* wurtzite ZnO (P63mc), Cr on Zn's site, charge +1, spin 3/2, about Cs symmetry, nucleus: Zn with 4 O at 1.95 to 1.99 Å, 3.32 Å from the atom with the most spin, mean of 2 alike: DD-PBE0 on HSE06 geometries quadrupole coupling constant of ⁶⁷Zn 8.77 MHz, Voronoi atomic spin population ρ 0.007 electrons